{"compound": "HfSeS", "space_group": "P-3m1", "method": "rev-vdW-DF2", "remark": "doubtful: the gap is so narrow that the bands may be inverted", "mean electron effective mass [m_e]": 0.49}
{"compound": "C2N2O6S2", "space_group": "C2/c", "method": "DFT (LDA)", "remark": "doubtful", "mean electron effective mass [m_e]": 6.22}